Simulation summary

r2SCAN+rVV10 predicts that a freestanding (010)-oriented ZrO₂ thin film 6 cation layers thick, cut from the ferroelectric orthorhombic Pca2_1 phase (polar c axis, coverage of 2 HF per 27 Å² on each face) (remark: not checked against measurements; sensitive to the arrangement of H) has a ⟨q_Bader⟩ of cations in cation layer 1 (numbered from the higher-E_vac side) of 2.74 e, a ⟨q_Bader⟩ of cations in cation layer 2 (numbered from the higher-E_vac side) of 2.68 e, a ⟨q_Bader⟩ of cations in cation layer 3 (numbered from the higher-E_vac side) of 2.68 e, a ⟨q_Bader⟩ of cations in cation layer 4 (numbered from the higher-E_vac side) of 2.68 e, a ⟨q_Bader⟩ of cations in cation layer 5 (numbered from the higher-E_vac side) of 2.68 e and a ⟨q_Bader⟩ of cations in cation layer 6 (numbered from the higher-E_vac side) of 2.74 e.